Task: estimate the r²SCAN result for PdAg6Au (space group P-6m2, no. 187).
Answer: elastic constant (C11) 171 GPa, elastic constant (C12) 102 GPa, elastic constant (C13) 81.7 GPa, elastic constant (C33) 188 GPa and elastic constant (C44) 27.4 GPa

Q: What does r²SCAN give for TaVB3 (space group Cmcm, no. 63)?
A: The elastic constant (C44) is 233 GPa, the elastic constant (C55) is 280 GPa and the elastic constant (C66) is 234 GPa.